Computed values

When aqueous [Fe(OH)4]²⁻ (tetrahedral, quintet) is calculated with ωB97M-V/SMD//B3LYP-D4 with no outer waters, the Wiberg bond order from Fe to hydroxide is 0.29.